DFT results

formula  symmetry  theory  isotropic aggregate VS [km s⁻¹]  Debye temperature from elastic wave velocities [K]
ScTi3AsP  Amm2  PET-OMAD-S (machine-learned potential)  3.546  468.9
Ag1 Cd1 S4 Tl1 Zn1  I-4  DFT-PBEsol  1.844  216.6
Al2 O6 Pb1 Sr1  Fm-3m  DFT-PBEsol  3.410  512.9
Al1 Ga2 Hf1 Ni1 Ru2 Ti2  Amm2  PET-OMat-S (machine-learned potential)  2.515  337.8
Cr1 Os2 S8 W5  P1  DFT-r2SCAN  2.740  362.4
Zr3Ti2Al3  C2  EAM (force field)  1.867  232.3
Ag3 Cd2 Mg4 Y3  Imm2  DFT-r2SCAN  2.184  260.4
ordered Zn0.2Cd0.4Hg0.4Se0.4Te0.6  Cm  Stillinger-Weber (force field)  1.734  185.4
LuScInF7  Immm  SevenNet-0 (machine-learned potential)  2.521  334.4
Cu2CoIrS4  Pm  SevenNet-0 (machine-learned potential)  1.798  233.2
Fe3 Ga2 Ru1  P1  PET-OMat-S (machine-learned potential)  2.341  332.7
Ba3 Ni1 O6 Zn2  C2  rigid-ion Morse (force field)  2.262  292.9
As2 P1 Rb6 Tl3  C2  DFT-r2SCAN  1.240  121.3
Ti4MnCo5  P4/mmm  DFT-PBEsol  3.271  470.6
Ca4Ag16Bi3Sb  P-43m  DFT-PBEsol  1.766  215.5
ordered Hf0.5Ti0.5Pd2  Cmmm  MACE-MPA-0 (machine-learned potential)  1.931  254.6